Computed values

scission by HF(aq) with H$_3$PO$_4$(aq) of the Si–N bond in the SiF$_3$-N(SiH$_3$)$_2$ cluster model of SiN_x, 3 further explicit waters, etchant at 1 mol/L, its parts already together, associative path by ωB97M-V/SMD//B3LYP-D4 (remark: this method missed its lab check; another of the molecules may react from a side branch more easily; ωB97M-V's Si-N barriers are far below those from measured etch rates) → overall free-energy barrier ΔG‡ (25 °C, largest climb from the reactants or any earlier minimum) 31.6 kJ/mol, log10 of the Eyring rate constant per bond (s⁻¹) at 25 °C and 1 M preassociated etchant 7.2
WSSe/WSSe bilayer (AbA BcB, bottom layer S-W-Se, top layer Se-W-S, both read upward), at +4% biaxial strain, sites lettered from the bottom, anions in capitals by LDA (remark: not checked against measurements) → vertical distance between the nearest atomic planes of adjacent layers 3.053 angstrom, out-of-plane potential difference (top minus bottom, in vacuum) -70.1 mV, wavenumber of the rigid-layer shear mode 18.1 cm^-1, interlayer breathing mode of rigid layers 27.9 cm^-1, K-point splitting of the top two valence bands 88 meV, difference in mean electrostatic potential at the atomic sites (upper layer minus lower) -68.9 mV
wurtzite GaN (P63mc), Fe on Ga's site next to P on N's site, charge +1, spin 2, about C3v symmetry, nucleus: Fe with 3 N at 1.91 Å and 1 P at 2.22 Å, part of the defect and with the most spin by PBEsol on HSE06 geometries (remark: transition-metal guests' couplings missed their lab check; may be spin-contaminated; the orbital term is left out, and may be large) → isotropic hyperfine constant a of iron-57 -8.87 MHz, anisotropic ⁵⁷Fe hyperfine coupling constant b (A∥ = a + 2b) -3.65 MHz
amorphous multicomponent oxide with In, Ga and Zn cations in a mole ratio of 3:1:1, Zn atom (bonded to 4 O; 3.06 Å from the defect) at an O vacancy with one H 3.6 Å away (charge -1; as H on metal; the missing O was bonded to 3 In; the metals nearest to the vacant site are Ga at 1.7 Å, In at 1.7 Å, In at 2.3 Å, In at 3.1 Å and In at 3.1 Å) by HSE06 on r²SCAN geometries (remark: such values missed their lab check; a learned potential made the glass; it may ionize in a larger cell; metals trap two of the electrons, and in HSE06 such forms are almost never as stable as charge +1) → ⁶⁷Zn quadrupole coupling constant (C_Q) 17.4 MHz